First-principles data

When Re on Ga's site in wurtzite GaN (space group P63mc) (charge +3, spin 1/2, about Cs symmetry, nucleus: Ga with 4 N at 1.92 to 2.08 Å, 3.28 Å from the atom with the most spin, mean of 2 alike) is calculated with HSE06 hybrid DFT, the ⁶⁹Ga nuclear quadrupole coupling eQV_zz/h is 41.5 MHz, the quadrupolar asymmetry parameter η_Q is 0.05, the Voronoi atomic spin population ρ is 0.011 electrons, the atomic s spin population ρ_s (PAW sphere) is 0.002 electrons, the atomic p spin population ρ_p (PAW sphere) is 0.008 electrons and the N_d↑ − N_d↓ in the atom's PAW sphere is 0.002 electrons.